Computed values

Q: What does AM05 give for tetragonal BaO2 in I4/mmm?
A: The mean electron effective mass is 0.55 m_e.